First-principles data

Formula & Space group & Theory & me* [m_0] \\
\hline
LaPoCl & P4/nmm & r²SCAN+rVV10 & 0.46 \\
Be2 Cs1 F6 Na1 & C2/c & DFT-r2SCAN & 0.56 \\
K3 O6 Sm1 Tb2 & C2/m & DFT-r2SCAN & 0.69 \\
C14H10N2O6V & P-1 & r²SCAN+rVV10 & 8.80 \\